{"compound": "bare Mo(110) versus amorphous Ta2O5 with 4.7 OH per nm²", "system": "initial uptake of MoCl5 after the inhibitor ethanol (100 Pa; a layer with a one-molecule gap in each cell wherever it stays), precursor at 10 Pa", "method": "transition-state theory on optB88-vdW//r2SCAN+rVV10 (no better than guessing on published processes)", "remark": "r2SCAN+rVV10 missed its lab check on sticking probabilities; first steps on ideal surfaces, not a film's selectivity; one patch of a glass that a learned potential made; the limits are for a further step that takes 1 s or no time; the slab has a lower form; this approach missed its lab check on selectivity; uptake on Mo(110) is rough; uptake on Ta2O5 is rough", "lower bound on the orders of magnitude by which uptake is faster on Mo(110) than on Ta2O5 at 250 °C": 1.6, "upper limit of the common logarithm of the uptake rate on Mo(110) divided by that on Ta2O5, 250 °C": 2.6}